w-AlN, H interstitial neighboring Ti at the Al position, charge -2, spin 1, about Cs symmetry, nucleus: Al with 4 N at 1.85 to 1.90 Å, 3.13 Å from the atom with the most spin / DD-PBE0 on HSE06 geometries (remark: the isotropic part lacks core polarization) / isotropic ²⁷Al HFCC 7.49 MHz / ²⁷Al dipolar hyperfine coupling b (A∥ = a_iso + 2b) 0.37 MHz